First-principles data

[DFT (PBEsol)] Br2 Co1 Rh1 Te2 in Pm, monoclinic (remark: doubtful: it includes the strain energy of another functional's geometry): energy of mixing ΔE_mix (reference states: CoTeBr and RhTeBr, both in space group R3m) = 6.844 meV per atom